Simulation summary

compound, case, theory, remark, result
non-crystalline InGaZnO4, "In atom (bonded to 6 O at 2.15 to 2.28 Å), sample 1, generated by quenching, no defect introduced", r2SCAN, "such values missed their lab check, which had only other elements; a learned potential made the glass", quadrupole coupling C_Q of ¹¹⁵In -135 MHz; field-gradient asymmetry η 0.27
the first transition state in the aqueous cleavage of the Si-N bond of Si(OH)3-NHSiH3 (a cluster model of silicon nitride) by F⁻, "no further explicit waters, etchant at 1 mol/L, associative path; at this point: Si-F forms", ωB97M-V/SMD//B3LYP-D4, -, Si-N Wiberg bond order (bond to the leaving group) 0.75; intrinsic atomic orbital charge on the central Si 1.88 e; intrinsic atomic orbital charge on the leaving N -1.21 e; Si-F Wiberg bond order (forming bond) 0.15
a-InGaZnO (In:Ga:Zn = 4:2:3), "O atom (neighbours Ga at 1.82 Å (which has 4 O), Zn at 2.06 Å (4 O), Zn at 2.06 Å (4 O), In at 2.33 Å (5 O); 3.4 Å from the defect) at an O vacancy holding one H (charge +1; as H on metal; the missing O was bonded to 3 In; nearest metals In at 2.0 Å, In at 2.5 Å, Zn at 2.8 Å, In at 2.9 Å and In at 3.3 Å)", LAK ΔSCF on r2SCAN geometries, "not checked against measurements; a learned potential made the glass; without the cell's charged background, about 0.2 eV higher per unit of positive charge", core-level O 1s binding-energy shift (relative to its element's mean in the defect-free film) 0.72 eV
(0001) surface of β-Si3N4 with NH2 and NH coverages of 6.0 and 6.0 nm⁻², "surface N atom (bonded to 2 Si, and to Si of the adsorbate; 1.4 Å below the adsorbate-free surface's top heavy atom) beside the adsorbed product of the step N-H* + N-SiHCl2* → (N)2SiHCl* + HCl (earlier: SiHCl3 binds at N-H and loses Cl as HCl), adsorbed at an areal density of 0.67/nm²", r2SCAN+rVV10, the product may have lower forms, shortest bond length N-Si 1.75 Å; longest bond length N-Si 1.76 Å; bond length N-Si (to the adsorbate) 1.74 Å